Calculated properties

* near-interface Si dangling bond with three C back-bonds at SiO2/4H-SiC(1-100), 0.2 Å into the 4H-SiC from interface 1, total charge 0, reaction: Si• + HF → Si-F + H: RPBE (remark: one path at one site in one model; the released atom ends up bonded, not free; not checked against measurements) EIS − E(DB⁰) − E(HF, gas) -0.11 eV
* threefold-coordinated Ga atom with one dangling bond and three N neighbours, near the interface between Si3N4 and the polar faces of GaN, 0.6 Å into the GaN from interface 1, the Ga face, (0001), of GaN against Si3N4, total charge 0, reaction: Ga• + HF → Ga-F + H: RPBE (remark: one path at one site in one model; the released atom ends up bonded, not free; an end point may not be fully relaxed; not checked against measurements) EIS − E(DB⁰) − E(HF, gas) 1.43 eV
* a Si dangling bond (backed by two Si and one O) near the interface of HfSiO4 on Si(001), 0.7 Å into the Si from interface 1, the upper (001) face of Si against HfSiO4, total charge 0, reaction: Si• + HF → Si-F + H: RPBE (remark: one path at one site in one model; the released atom ends up bonded, not free; not checked against measurements) EIS − E(DB⁰) − E(HF, gas) 0.19 eV, ETS relative to neutral DB + HF(g) 0.99 eV, energy change from the isolated neutral dangling bond and gaseous HF to the final state -0.51 eV